rhombohedral CuZnSe2(11-20) surface (space group R3m), film 3.9 angstroms in thickness by r²SCAN -> work function Φ 6.0 eV